DFT results

Formula & System & Theory & Remark & Result \\
\hline
a-In–Ga–Zn–O with cation ratio In:Ga:Zn = 1:1:4 & O atom (bonded to 1 In and 3 Zn; 3.04 Å from the defect) at an O vacancy with one H 2.9 Å away (charge -1; as H on metal; the missing O was bonded to 4 Zn; the metals nearest to the vacant site are Zn at 1.1 Å, Zn at 1.6 Å, Zn at 2.2 Å, Zn at 3.2 Å and Zn at 3.3 Å) & LAK on r²SCAN geometries & such values missed their lab check; a learned potential made the glass; metals trap two of the electrons, and in HSE06 such forms are almost never as stable as charge +1; includes a lasting rearrangement of the glass & ¹⁷O QCC (C_Q) 2.57 MHz \\
a-In–Ga–Zn–O with cation ratio In:Ga:Zn = 2:3:1 & O atom (bonded to 2 In and 2 Ga at 1.91 to 2.26 Å), defect-free, quenched sample 4 & HSE06 on r²SCAN geometries & such values missed their lab check; a learned potential made the glass & ¹⁷O QCC (C_Q) 2.75 MHz \\
a-In–Ga–Zn–O with cation ratio In:Ga:Zn = 1:3:2 & O atom (bonded to 1 In, 1 Ga and 2 Zn at 1.83 to 2.16 Å), defect-free, quenched sample 6 & HSE06 on r²SCAN geometries & such values missed their lab check; a learned potential made the glass & ¹⁷O QCC (C_Q) -2.54 MHz \\
amorphous ternary oxide containing gallium and zinc in a mole ratio of 1 to 5 & O atom (bonded to 1 Ga and 3 Zn at 1.93 to 2.07 Å), defect-free, quenched sample 6 & HSE06 on r²SCAN geometries & such values missed their lab check; a learned potential made the glass & ¹⁷O QCC (C_Q) 2.52 MHz \\
amorphous In-Ga oxide (In:Ga = 1:1) & O atom (bonded to 2 In and 1 Ga at 1.83 to 2.21 Å), defect-free, quenched sample 8 & DFT (r2SCAN) & such values missed their lab check; a learned potential made the glass & ¹⁷O QCC (C_Q) 4.49 MHz; η (EFG) 0.12 \\
amorphous ternary oxide containing gallium and zinc in a mole ratio of 1 to 2 & O atom (neighbours Ga at 1.84 Å (which has 4 O), Zn at 1.89 Å (4 O), Zn at 1.92 Å (4 O); H at 2.26 Å; 2.26 Å from the defect) at interstitial H (charge -1; as H on metal; nearest metals Ga at 1.5 Å, Ga at 2.6 Å, Zn at 2.9 Å, Zn at 3.0 Å and Ga at 3.1 Å) & DFT (r2SCAN) & such values missed their lab check; a learned potential made the glass; usually not the lowest form at this charge; includes a lasting rearrangement of the glass & ¹⁷O QCC (C_Q) 5.46 MHz; η (EFG) 0.47 \\
a-In–Ga–Zn–O with cation ratio In:Ga:Zn = 1:3:6 & O atom (bonded to 1 In, 1 Ga and 1 Zn; 3.36 Å from the defect) at an O vacancy (charge +2; the missing O was bonded to 2 Ga and 1 Zn; nearest metals Ga at 1.6 Å, Ga at 2.0 Å, Zn at 2.4 Å, Ga at 3.3 Å and Zn at 3.3 Å) & LAK on r²SCAN geometries & such values missed their lab check; a learned potential made the glass; includes a lasting rearrangement of the glass & ¹⁷O QCC (C_Q) 3.71 MHz \\
amorphous ternary oxide containing gallium and zinc in a mole ratio of 1 to 1 & O atom (bonded to 1 Ga and 3 Zn at 1.92 to 2.00 Å), defect-free, quenched sample 3 & HSE06 on r²SCAN geometries & such values missed their lab check; a learned potential made the glass & ¹⁷O QCC (C_Q) -1.94 MHz \\
amorphous In-Ga-Zn oxide (In:Ga:Zn = 1:1:2) & O atom (bonded to 1 In, 1 Ga and 2 Zn; 2.91 Å from the defect) at an O vacancy holding one H (charge -1; as H on metal; the missing O was bonded to 1 In, 1 Ga and 2 Zn; nearest metals In at 1.7 Å, Zn at 2.1 Å, Zn at 2.2 Å, Ga at 2.6 Å and Ga at 3.5 Å) & DFT (r2SCAN) & such values missed their lab check; a learned potential made the glass; metals trap two of the electrons, and in HSE06 such forms are almost never as stable as charge +1 & ¹⁷O QCC (C_Q) 4.28 MHz; η (EFG) 0.39 \\
amorphous ternary oxide containing indium and zinc in a mole ratio of 2 to 1 & O atom (bonded to 3 In and 1 Zn; 3.55 Å from the defect) at an O vacancy (charge +2; the missing O was bonded to 2 In and 1 Zn; nearest metals In at 2.4 Å, Zn at 2.6 Å, In at 2.8 Å, In at 3.0 Å and In at 3.1 Å) & DFT (r2SCAN) & such values missed their lab check; a learned potential made the glass; the sign means little, as η is near 1 & ¹⁷O QCC (C_Q) -3.36 MHz; η (EFG) 0.93 \\
amorphous ternary oxide containing gallium and zinc in a mole ratio of 5 to 1 & O atom (of a hydroxyl; neighbours Ga at 2.03 Å (which has 5 O), Zn at 2.09 Å (5 O), Ga at 2.10 Å (4 O); H at 1.009 Å; 1.01 Å from the defect) at interstitial H (charge -1; as a hydroxyl; nearest metals Ga at 2.3 Å, Ga at 2.4 Å, Ga at 2.4 Å, Zn at 2.7 Å and Ga at 3.1 Å) & LAK on r²SCAN geometries & such values missed their lab check; a learned potential made the glass; metals trap two of the electrons; includes a lasting rearrangement of the glass & ¹⁷O QCC (C_Q) 5.29 MHz; η (EFG) 0.57 \\
a-In–Ga–Zn–O with cation ratio In:Ga:Zn = 2:1:1 & O atom (bonded to 4 In; 2.70 Å from the defect) at an O vacancy holding two H (charge +2; as one H on metal and a hydroxyl; the missing O was bonded to 1 In, 2 Ga and 1 Zn; nearest metals Ga at 1.7 Å, Zn at 2.0 Å, In at 2.2 Å, Ga at 2.9 Å and In at 3.8 Å) & HSE06 on r²SCAN geometries & such values missed their lab check; a learned potential made the glass & ¹⁷O QCC (C_Q) -1.51 MHz \\
amorphous ternary oxide containing indium and zinc in a mole ratio of 1 to 2 & O atom (bonded to 1 In and 2 Zn; to 2 In and 2 Zn without the defect; 1.74 Å from the defect) at interstitial H (charge -1; as a hydroxyl; nearest metals Zn at 2.3 Å, Zn at 2.4 Å, In at 2.8 Å, Zn at 3.0 Å and In at 3.0 Å) & HSE06 on r²SCAN geometries & such values missed their lab check; a learned potential made the glass; it may ionize in a larger cell; metals trap two of the electrons, and in HSE06 such forms are almost never as stable as charge +1 & ¹⁷O QCC (C_Q) -1.55 MHz \\
amorphous ternary oxide containing indium and gallium in a mole ratio of 1 to 2 & O atom (bonded to 2 In and 1 Ga; 2.94 Å from the defect) at interstitial H (charge -1; as H on metal; nearest metals Ga at 1.7 Å, In at 2.1 Å, Ga at 2.5 Å, Ga at 3.1 Å and Ga at 3.4 Å) & LAK on r²SCAN geometries & such values missed their lab check; a learned potential made the glass; usually not the lowest form at this charge & ¹⁷O QCC (C_Q) 3.67 MHz \\
a-In–Ga–Zn–O with cation ratio In:Ga:Zn = 10:1:1 & O atom (bonded to 3 In; 3.23 Å from the defect) at an O vacancy holding one H (charge -1; as H on metal; the missing O was bonded to 4 In; nearest metals In at 1.7 Å, In at 1.9 Å, In at 2.6 Å, In at 2.6 Å and In at 4.0 Å) & DFT (r2SCAN) & such values missed their lab check; a learned potential made the glass; it may ionize in a larger cell; metals trap two of the electrons, and in HSE06 such forms are almost never as stable as charge +1 & ¹⁷O QCC (C_Q) 5.47 MHz; η (EFG) 0.36 \\
a-In–Ga–Zn–O with cation ratio In:Ga:Zn = 1:4:1 & O atom (bonded to 2 Ga and 2 Zn; 3.41 Å from the defect) at interstitial H (charge +1; as a hydroxyl; nearest metals Ga at 2.4 Å, Ga at 2.4 Å, Zn at 2.4 Å, Ga at 2.8 Å and Zn at 3.1 Å) & LAK on r²SCAN geometries & such values missed their lab check; a learned potential made the glass & ¹⁷O QCC (C_Q) 3.98 MHz \\
amorphous InGaZnO4 cooled from the melt at 3 K/ps & O atom (bonded to 2 In and 1 Ga; 3.15 Å from the defect) at an O vacancy (charge +2; the missing O was bonded to 1 Ga and 2 Zn; nearest metals Zn at 2.2 Å, Ga at 2.7 Å, Zn at 2.8 Å, Zn at 3.0 Å and Ga at 3.5 Å) & HSE06 on r²SCAN geometries & such values missed their lab check; a learned potential made the glass; includes a lasting rearrangement of the glass & ¹⁷O QCC (C_Q) 4.33 MHz \\
amorphous ternary oxide containing indium and zinc in a mole ratio of 1 to 5 & O atom (bonded to 2 In and 2 Zn; 2.95 Å from the defect) at an O vacancy (charge 0; the missing O was bonded to 4 Zn; nearest metals Zn at 1.6 Å, Zn at 1.7 Å, Zn at 1.8 Å, Zn at 2.5 Å and In at 3.0 Å) & LAK on r²SCAN geometries & such values missed their lab check; a learned potential made the glass; it may ionize in a larger cell; the sign means little, as η is near 1 & ¹⁷O QCC (C_Q) 2.49 MHz \\
a-In–Ga–Zn–O with cation ratio In:Ga:Zn = 2:1:3 & O atom (bonded to 2 In, 1 Ga and 1 Zn; 3.72 Å from the defect) at interstitial H (charge -1; as a hydroxyl; nearest metals In at 2.5 Å, In at 2.5 Å, Zn at 2.9 Å, In at 2.9 Å and Zn at 3.0 Å) & HSE06 on r²SCAN geometries & such values missed their lab check; a learned potential made the glass; metals trap two of the electrons, and in HSE06 such forms are almost never as stable as charge +1; includes a lasting rearrangement of the glass & ¹⁷O QCC (C_Q) -2.43 MHz \\
a-In–Ga–Zn–O with cation ratio In:Ga:Zn = 3:1:1 & O atom (bonded to 2 In and 1 Ga; 3.18 Å from the defect) at interstitial H (charge +1; as a hydroxyl; nearest metals Zn at 2.2 Å, In at 2.4 Å, In at 2.6 Å, Ga at 2.6 Å and In at 2.9 Å) & HSE06 on r²SCAN geometries & such values missed their lab check; a learned potential made the glass & ¹⁷O QCC (C_Q) 6.00 MHz \\
a-In–Ga–Zn–O with cation ratio In:Ga:Zn = 4:1:1 & O atom (bonded to 3 In; to 4 In without the defect; 2.81 Å from the defect) at interstitial H (charge -1; as a hydroxyl; nearest metals Ga at 2.4 Å, In at 2.7 Å, In at 2.7 Å, In at 2.9 Å and In at 3.1 Å) & DFT (r2SCAN) & such values missed their lab check; a learned potential made the glass; metals trap two of the electrons, and in HSE06 such forms are almost never as stable as charge +1; includes a lasting rearrangement of the glass & ¹⁷O QCC (C_Q) -2.60 MHz; η (EFG) 0.86 \\
glassy Ga2O3 & O atom (bonded to 3 Ga; 3.27 Å from the defect) at interstitial H (charge -1; as H on metal; nearest metals Ga at 1.6 Å, Ga at 2.0 Å, Ga at 3.1 Å, Ga at 3.6 Å and Ga at 3.6 Å) & HSE06 on r²SCAN geometries & such values missed their lab check; a learned potential made the glass; usually not the lowest form at this charge & ¹⁷O QCC (C_Q) 6.18 MHz \\
a-In–Ga–Zn–O with cation ratio In:Ga:Zn = 5:1:3 & O atom (bonded to 4 In; 3.19 Å from the defect) at an O vacancy (charge 0; the missing O was bonded to 2 In and 2 Zn; nearest metals Zn at 1.6 Å, Zn at 1.7 Å, In at 2.0 Å, In at 2.3 Å and Ga at 3.3 Å) & DFT (r2SCAN) & such values missed their lab check; a learned potential made the glass; the structure isn't a minimum in HSE06 & ¹⁷O QCC (C_Q) 2.64 MHz; η (EFG) 0.76 \\
amorphous ternary oxide containing gallium and zinc in a mole ratio of 2 to 1 & O atom (bonded to 2 Ga and 1 Zn; 2.77 Å from the defect) at an O vacancy holding two H (charge 0; as two H on metals; the missing O was bonded to 2 Ga and 1 Zn; nearest metals Ga at 2.0 Å, Zn at 2.0 Å, Ga at 2.3 Å, Ga at 3.2 Å and Ga at 3.2 Å) & HSE06 on r²SCAN geometries & such values missed their lab check; a learned potential made the glass & ¹⁷O QCC (C_Q) 6.06 MHz \\